ScAgTe2 in R3m / r²SCAN / lattice parameter a 4.261 Å / lattice parameter c 22.34 Å
Co2NiCu5 in Pmm2 / GGA-PBEsol / lattice parameter a 2.471 Å / lattice constant b 4.066 Å / lattice parameter c 8.722 Å
Ag2SnTe3 in Cmc21 / HSE06 / lattice parameter a 13.69 Å / lattice constant b 7.910 Å / lattice parameter c 7.507 Å / mass per unit volume 5.862 g/cc / average nearest-neighbor distance 2.764 Å / shortest nearest-neighbor distance 2.726 Å
Zr3Pt5 in P4/mmm / r²SCAN / lattice parameter a 3.499 Å / lattice parameter c 11.62 Å